Calculated properties

Cd2SnTe3 (Ama2) was studied in DFT (PBEsol), where its compression modulus equals 52 GPa. Within DFT (PBEsol), PbHg2MgS4 (I-4) is found to have a compression modulus of 52 GPa. NbPSnW (Imm2) was studied in DFT (PBEsol), where its compression modulus equals 174 GPa. Cu2HgSSeSnTe2 (P1) was studied in DFT (PBEsol), where its compression modulus equals 59 GPa. CaO6SW (P3) was studied in SevenNet-0 (machine-learned potential), where its compression modulus equals 46 GPa. Within DFT (PBEsol), Sc2InGa2N5 (C2/m) is found to have a compression modulus of 201 GPa. BaGe2Sn2 (I4/mmm) was studied in PET-OMat-S (machine-learned potential), where its compression modulus equals 47 GPa. AsCdGaS (R3m) was studied in PET-OMAD-S+D3(BJ) (machine-learned potential), where its compression modulus equals 67 GPa. Within PET-OMat-S (machine-learned potential), BiMg2P3Si2 (C2) is found to have a compression modulus of 57 GPa. Hf2BSe (R3m) was studied in MACE-MPA-0 (machine-learned potential), where its compression modulus equals 167 GPa. YNiSi (P4/nmm) was studied in DFT (PBEsol), where its compression modulus equals 105 GPa. Within DFT (PBEsol), La2Ga2O2Se3S (Pmc21) is found to have a compression modulus of 76 GPa. Within MACE-MPA-0 (machine-learned potential), ordered TaW0.5Mo0.5C2 (Pmm2) is found to have a compression modulus of 369 GPa. Within rVV10, Pt3S2Se4 (Cm) is found to have a compression modulus of 52 GPa. ordered InP0.75Sb0.25 (I-42m) was studied in PET-OMat-S (machine-learned potential), where its compression modulus equals 51 GPa. Ba2CrNbO5S (I4mm) was studied in DFT (PBEsol) (remark: not the ground state), where its compression modulus equals 123 GPa. Within MACE-MPA-0+D3(BJ) (machine-learned potential), Br2Sr2Te (R-3m) is found to have a compression modulus of 14 GPa. Within PBEsol+D3(BJ), CsSbI6 (R-3m) is found to have a compression modulus of 23 GPa. Within PET-OMAD-S (machine-learned potential), AgRuW2 (Cmmm) is found to have a compression modulus of 273 GPa. Within PET-MAD-S 1.6 (machine-learned potential), BaAuGa3 (I4mm) is found to have a compression modulus of 60 GPa. Within DFT (PBEsol), AgAsCl6Cs (C2) is found to have a compression modulus of 12 GPa. ordered Ba0.5Ca0.5As6 (Pm) was studied in DFT (PBEsol), where its compression modulus equals 39 GPa. Within hybrid DFT (HSE06), MgO6TeTi (P312) is found to have a compression modulus of 128 GPa. ordered Hg0.5Zn0.5S (Pmn21) was studied in PET-OMAD-S (machine-learned potential), where its compression modulus equals 66 GPa. Within MACE-MPA-0 (machine-learned potential), ordered K0.25Rb0.75SrBi (I4mm) is found to have a compression modulus of 12 GPa. Y5GaN6 (P2/m) was studied in MACE-MPA-0 (machine-learned potential), where its compression modulus equals 138 GPa. Within DFT (PBEsol), K2MgPbTe4 (I-42m) is found to have a compression modulus of 19 GPa. Within DFT (PBEsol), LiTaOsGe (F-43m) is found to have a compression modulus of 206 GPa. MoNTa (P4/nmm) was studied in DFT (r2SCAN), where its compression modulus equals 322 GPa. ScHf2N3 (Immm) was studied in PET-MAD-S 1.6 (machine-learned potential), where its compression modulus equals 217 GPa. Within DFT (PBEsol), Hf2Mo3Nb6Zr (Cmmm) is found to have a compression modulus of 166 GPa. IrMoNbRu (Pmmm) was studied in SevenNet-l3i5 (machine-learned potential), where its compression modulus equals 260 GPa.